| Formula | Symmetry | Method | Remark | Formation energy referenced to the P4/nmm phases of TlF and InF [meV/atom] |
|---|---|---|---|---|
| TlInF2 | Imma | r2SCAN+rVV10 | doubtful: the cell and its end members may not have kept one structure | -6.046 |